crystal	case	functional	remark	result
dangling bond on an O atom bonded to three Hf, near the interface between amorphous HfO2 and 1L MoS2	1.8 Å into the amorphous HfO2 from interface 1, total charge 0, reaction: O-H → bare O + H on a nearby anion	r2SCAN+rVV10 + harmonic transition-state theory	one path at one site in one model; only H's modes are counted; no tunnelling; not checked against measurements	H/D KIE for the forward step at 125 °C 3.7; H/D KIE for the forward step at 400 °C 2.4; ratio of reverse rate constants for H and D, k_r(H)/k_r(D), at 125 °C 3.2; ratio of reverse rate constants for H and D, k_r(H)/k_r(D), at 400 °C 2.1
single oxygen vacancy near the interface between (100)-oriented orthorhombic Hf0.5Zr0.5O2 and the amorphous Al2O3 beneath it	2.3 Å into the amorphous Al2O3 from interface 1, total charge 0, reaction: the O vacancy + H2 → 2 H on its cations	r2SCAN + harmonic transition-state theory	one path at one site in one model; only H's modes are counted; no tunnelling; not checked against measurements	H/D KIE for the forward step at 125 °C 2.5; H/D KIE for the forward step at 400 °C 2.2; ratio of reverse rate constants for H and D, k_r(H)/k_r(D), at 125 °C 1.6; ratio of reverse rate constants for H and D, k_r(H)/k_r(D), at 400 °C 1.5
a Si dangling bond (backed by one Ge, one O and one Si) near the interface of HfO2/SiO2 on Si0.5Ge0.5(001) strained to Si	0.4 Å into the Si0.5Ge0.5 from interface 4, the lower (001) face of Si0.5Ge0.5 against SiO2, total charge 0, reaction: Si• + H2O → Si-OH + H	r2SCAN + harmonic transition-state theory	one path at one site in one model; the released atom ends up bonded, not free; more than one step, with one saddle converged; only H's modes are counted; no tunnelling; not checked against measurements	H/D KIE for the forward step at 125 °C 6.6; H/D KIE for the forward step at 400 °C 3.1; ratio of reverse rate constants for H and D, k_r(H)/k_r(D), at 125 °C 2.9; ratio of reverse rate constants for H and D, k_r(H)/k_r(D), at 400 °C 2.0
Ge dangling bond with mixed back-bonding (two Si, one Ge) near SiO2-covered relaxed Si0.75Ge0.25(001)	1.4 Å into the Si0.75Ge0.25 from interface 1, total charge +1, reaction: Ge-H + H in a bond of the channel → bare Ge + H2	r2SCAN + harmonic transition-state theory	one path at one site in one model; the reactants have a lower arrangement; only H's modes are counted; no tunnelling; the same calculation in HSE06 missed its lab check	H/D KIE for the forward step at 125 °C 2.5; H/D KIE for the forward step at 400 °C 1.8
vacant O site near the boundary between non-crystalline Al2O3 and non-crystalline SiO2	0.5 Å into the amorphous Al2O3 from interface 2, total charge +1, reaction: H in the O vacancy → the vacancy + H on a nearby anion	r2SCAN + harmonic transition-state theory	one path at one site in one model; only H's modes are counted; no tunnelling; not checked against measurements	H/D KIE for the forward step at 125 °C 1.7; H/D KIE for the forward step at 400 °C 1.5; ratio of reverse rate constants for H and D, k_r(H)/k_r(D), at 125 °C 4.0; ratio of reverse rate constants for H and D, k_r(H)/k_r(D), at 400 °C 2.5
dangling bond on an In atom bonded to two P and one O, close to the interface of In-terminated InP(001) with Al2O3	0.4 Å into the InP from interface 2, the lower cation-terminated (001) face of InP against Al2O3, total charge +1, reaction: In-H + H on an anion → bare In + H2	r2SCAN + harmonic transition-state theory	one path at one site in one model; only H's modes are counted; no tunnelling; not checked against measurements	H/D KIE for the forward step at 125 °C 1.9; H/D KIE for the forward step at 400 °C 1.6; ratio of reverse rate constants for H and D, k_r(H)/k_r(D), at 125 °C 1.8; ratio of reverse rate constants for H and D, k_r(H)/k_r(D), at 400 °C 1.8
O vacancy near the nitrided SiO2/4H-SiC interface (polar faces)	0.6 Å into the amorphous SiO2 from interface 2, the C face, (000-1), of 4H-SiC against nitrided SiO2, total charge 0, reaction: Si-C + H2 → Si-H + H-C	r2SCAN + harmonic transition-state theory	one path at one site in one model; may include a change elsewhere in the stack; the reactants have a lower arrangement; only H's modes are counted; no tunnelling; not checked against measurements	H/D KIE for the forward step at 125 °C 1.6; H/D KIE for the forward step at 400 °C 1.8
a regular Si-O bond near the interface of SiO2 on relaxed Si0.25Ge0.75(001)	2.1 Å into the amorphous SiO2 from interface 1, total charge 0, reaction: among the atoms of Si-O + H2, a step that breaks Si-O and H-H and forms Si-H and O-H	r2SCAN + harmonic transition-state theory	one path at one site in one model; a more direct path may be much lower; only H's modes are counted; no tunnelling; not checked against measurements	H/D KIE for the forward step at 125 °C 1.2; H/D KIE for the forward step at 400 °C 1.6; ratio of reverse rate constants for H and D, k_r(H)/k_r(D), at 125 °C 2.9; ratio of reverse rate constants for H and D, k_r(H)/k_r(D), at 400 °C 2.1